Computed values

Compound  System  Functional  Remark  Result
cleavage of the Si-N bond in Si(NH$_{2}$)F$_{2}$-NHSiH$_{3}$ (Si3N4 cluster model) by aqueous HF in the presence of H$_{3}$PO$_{4}$  3 further explicit waters, etchant at 1 mol/L, its parts already together, associative path  LC-ωPBE-D3(BJ)/SMD//B3LYP-D4  this method missed its lab check; probably overstates the barrier, as another protonated group would leave first; ωB97M-V's Si-N barriers are far below those from measured etch rates  ΔG‡ at 25 °C (maximum rise in G from the reactants or any prior minimum) 89.0 kJ/mol; log10 of the reaction rate per bond in 1/s from the Eyring equation at 25 °C with the preassociated etchant complex at 1 M -2.8
breaking of the Ti-O bond in a cluster model of TiO$_{2}$, TiF$_{3}$-OTi(OH)$_{3}$, on reaction with F⁻ in the aqueous phase  3 further explicit waters, etchant at 1 mol/L, a path on which the metal first binds the new group  PBE0-D3(BJ)/SMD//B3LYP-D4  this method missed its lab check; the metal has fewer neighbors than in many solids, so may react far more easily than its film; the metal may hold too few waters; ωB97M-V's barriers on metals are below measured ones; forms with a further bridge, which can be much lower, were left out  ΔG‡ at 25 °C (maximum rise in G from the reactants or any prior minimum) 36.8 kJ/mol; log10 of the per-bond transition state theory rate in s⁻¹ at 25 °C in 1 M etchant 6.4
Ti-O bond breaking by HF$_{2}$⁻(aq) in TiO$_{2}$ modeled as a TiF$_{3}$-OTi(OH)$_{3}$ cluster  3 further explicit waters, etchant at 1 mol/L, an alternative to the lowest path found, a path on which the metal first binds the new group  r2SCAN-D4/SMD//B3LYP-D4  this method missed its lab check; the metal has fewer neighbors than in many solids, so may react far more easily than its film; the metal may hold too few waters; ωB97M-V's barriers on metals are below measured ones; forms with a further bridge, which can be much lower, were left out  ΔG‡ at 25 °C (maximum rise in G from the reactants or any prior minimum) 75.2 kJ/mol
attack of OH⁻, accompanied by N(CH$_{3}$)$_{4}$⁺, that cleaves the Si–O bond of Si(OH)F$_{2}$-OSi(OH)$_{3}$ (a molecular model of SiO$_{2}$) in water  3 further explicit waters, etchant at 1 mol/L, its parts already together, associative path  LC-ωPBE-D3(BJ)/SMD//B3LYP-D4  this method missed its lab check  ΔG‡ at 25 °C (maximum rise in G from the reactants or any prior minimum) 75.8 kJ/mol; log10 of the reaction rate per bond in 1/s from the Eyring equation at 25 °C with the preassociated etchant complex at 1 M -0.5
reaction of HF with Si(OH)F$_{2}$–OSiH$_{3}$ (model compound for SiO$_{2}$) that cleaves the Si–O linkage in aqueous solution  no further explicit waters, etchant at 1 mol/L, an alternative to the lowest path found, associative path  ωB97M-V/C-PCM//B3LYP-D4  this method missed its lab check  ΔG‡ at 25 °C (maximum rise in G from the reactants or any prior minimum) 103.5 kJ/mol
Si-Si bond-breaking attack of NH$_{2}$O⁻(aq) on the SiH(OH)$_{2}$-SiH$_{3}$ cluster model of silicon  3 further explicit waters, etchant at 1 mol/L, associative path  ωB97M-V/C-PCM//B3LYP-D4  this method missed its lab check  ΔG‡ at 25 °C (maximum rise in G from the reactants or any prior minimum) 36.9 kJ/mol; log10 of the per-bond transition state theory rate in s⁻¹ at 25 °C in 1 M etchant 6.3